At the DFT (r2SCAN) level, Bi<sub>3</sub>GaAl<sub>2</sub>Rb<sub>3</sub>H<sub>3</sub> (R3) (+3% uniaxial strain along [1-100]) shows a wavenumber of the lowest-lying optical phonon at the Brillouin zone centre (negative if imaginary) of 47.18 cm⁻¹.